Calculated properties

Crystal	Symmetry	Case	Theory	Result
Sr2Zn2As3	C2/m	-	DFT-r2SCAN	formation energy from the elements -0.95 eV atom⁻¹
ZrHf$_4$C$_4$	#12	-	DFT-r2SCAN	compression modulus 198 GPa
AuSc$_3$O	#140	(301) surface plane	r2SCAN+rVV10	surface energy σ 1.88 J/m²
orthorhombic TbNiGa<sub>4</sub>(010) surface	Cmcm	spin-paired calculation	DFT-r2SCAN	surface energy σ 1.17 J/m²